Calculated properties

MgZn5SeTe5 [P1] by r²SCAN => cell length a 4.294 Å, unit-cell edge length b 7.058 Å, c-axis length 11.43 Å